Compound, Space group, System, Functional, Remark, Result
thortveitite-type V2Cd2O7, -, -, PBEsol, -, E_form -1.99 eV/atom
CaNi4Sn2, I4/mcm, "(101) surface, 13.6 Å film", LDA, doubtful: it includes the strain energy of another functional's geometry, surface energy γ 1.53 J/m^2
BaMgPdZn, R3m, "In substituting for Mg, 1 in 8", HSE06, doubtful: it includes the strain energy of another functional's geometry, ΔE_sub -0.30 eV
Sn2Si6C5Ge3, "Pm, No. 6", "neutral Ge vacancy defect (site 3 of 3), 32-atom cell", r2SCAN, -, mean radial displacement of the defect's first coordination shell (positive outward) -0.284 Å; maximum host-atom displacement 0.386 Å
ordered PbSe0.4Te0.6(100) surface, "I4/mmm, No. 139", 4.5 Å film, HSE06, -, ionization potential 5.07 eV
Sb4SeTe5, R3m, "As substituting for Te (site 2 of 5), 6.67% As", r2SCAN+D4, -, computed electronic gap between occupied and empty levels 0.000 eV
Ni2Co(001) surface, "I41/amd, No. 141", 20.7 Å film, PBEsol, -, computed energy band gap 0.00 eV
Hf3Si2(101) surface, "P4/mbm, No. 127", 8.0 Å film, PBEsol, -, work function Φ 3.82 eV